Computed values

Task: estimate the DFT-PBEsol result for PdNi2 (P-3m1).
Answer: density of states N(E) averaged over approximately EF ± 0.2 eV 1.616 states/eV per atom, near-EF spin polarization -70.19 % and largest atomic spin magnetic moment 0.753 μ_B

Q: What does r2SCAN+D3(BJ) give for a two-dimensional structure of Pd3V2S8 (P-3m1) (3 monolayers)?
A: The ionization potential is 6.81 eV.

Task: estimate the GAM result for a (101) slab of Zr4TiZn (P4/mmm) (9.0 Å slab).
Answer: density of states N(E) averaged over approximately EF ± 0.2 eV 1.490 states/eV per atom

Q: What does DFT-PBEsol give for substitutional Ti on the Nb site (site 2 of 2) in TaNb2WP4 (Pmm2) (1 of 8 replaced)?
A: The density of states N(E) averaged over approximately EF ± 0.4 eV is 0.316 states/eV per atom.

Q: What does r2SCAN-L give for substitutional La on the Ta site (6-fold site) in Ta4AlC3 MAX phase (doped with 12.5% lanthanum)?
A: The density of states N(E) averaged over approximately EF ± 0.4 eV is 0.277 states/eV per atom.

Task: estimate the HISS result for substitutional Cr on the Pt site in a sheet of MnPt3O8 (1 of 9 replaced).
Answer: electron affinity 6.67 eV

Q: What does hybrid DFT (HSE06) give for substitutional H on the O site in tistarite (Ti2O3) (doped with 4.17% hydrogen) (remark: doubtful: the cell isn't fully relaxed)?
A: The density of states N(E) averaged over approximately EF ± 0.4 eV is 0.088 states/eV per atom.

Task: estimate the rVV10 result for TaW3S3Se5 (Pm).
Answer: density of states N(E) averaged over approximately EF ± 0.4 eV 0.329 states/eV per atom